First-principles data

GGA-PBE gives a sheet of MoS₆TiW (uniaxial strain ε_yy = -1%, y in-plane and ⊥ shortest lattice vector) a computed smallest direct gap of 0.359 eV.
HSE06 predicts that ordered Sc₀.₂₅Ga₀.₅Al₀.₂₅N [P3m1] (at p = 8 GPa) has a computed smallest direct gap of 3.888 eV.
HSE06 gives Pb₃SeTe₂ [P3̄m1] a computed smallest direct gap of 0.981 eV.
GW (G0W0 from PBE) gives Ba₂O₃Sr [P3̄m1] (at p = 1 GPa) a computed smallest direct gap of 3.760 eV.